Compound & Space group & Method & Remark & Result \\
\hline
LaY2Ga3N6 & C2 & PBEsol & doubtful & hole effective mass (harmonic mean over directions) 1.734 m0 \\
AsP5 & Cm & HSE06+D3 & - & calculated minimum direct band gap 0.845 eV \\